1. Cs2AsOF5 (I4mm): DD-RSH-CAM+SOC calculated smallest valence-to-conduction band gap at the same k-point 9.347 eV
2. Na<sub>6</sub>OTe<sub>2</sub> (Fm-3m): DFT (PBEsol) (remark: without LO-TO splitting) highest Γ-point phonon frequency 420 1/cm
3. CdB2PbO6 (R-3): GAM m<sub>h</sub>* (harmonic average over directions) 1.677 m_0
4. Hg<sub>3</sub>ZnSe<sub>4</sub> (R3m), +2% biaxial strain parallel to (11-20): r²SCANh strain-induced change in total energy 5.809 meV/atom, avg. in-plane stress (+ = tension) 1.646 GPa
5. CaScZn<sub>4</sub> (Pmmm), +1% biaxial strain parallel to (001): HSE06 hybrid DFT (remark: without LO-TO splitting) highest Γ-point phonon frequency 218 1/cm
6. W<sub>2</sub>ZnSe<sub>4</sub> (Fd-3m): HSE06 hybrid DFT Hill-averaged shear modulus G<sub>H</sub> 24.85 GPa, VRH-averaged elastic modulus E 68.85 GPa, second-order elastic constant C<sub>11</sub> 136.1 GPa, second-order elastic constant C<sub>12</sub> 82.13 GPa, second-order elastic constant C<sub>44</sub> 23.51 GPa, VRH Poisson's ratio 0.385
7. Ga<sub>4</sub>Te<sub>3</sub>Se (P3m1), 4.5 GPa: HSE06+D3(BJ) calculated energy band gap 0.48 eV
8. Nb<sub>2</sub>AsP (Pc), [100], [010] shear strain component = +3.6%: PET-OMat-S+D3(BJ) (machine-learned potential) (remark: without LO-TO splitting) highest Γ-point phonon frequency 377 1/cm